r²SCAN run on ReOsIr (space group Pnma) finished: ΔH_f = -0.2 eV per atom
GGA-PBE run on LuIr3 (space group Pm-3m) finished: incompressibility = 226 GPa
r2SCAN+rVV10 run on PrAcI6 (space group P-6) finished: ΔH_f = -1.7 eV per atom
HSE run on chalcopyrite AgGaS2 (space group I-42d) finished: computed E_g = 2.3 eV [expt.: band gap 2.7 eV (chalcopyrite, 298 K)]
r2SCAN+rVV10 run on Pb2CdO2Br2 (space group C2/m) finished: ΔH_f = -1.3 eV per atom
r2SCAN+U run on Tl2Mn3F12 (space group R-3m) finished: volume per atom = 15 Å3/atom
r²SCAN run on ThGe2 (space group Cmmm) finished: ΔH_f = -0.7 eV per atom
GGA-PBE run on Cs3NaTe (space group Cmc2_1) finished: ΔH_f = -0.5 eV per atom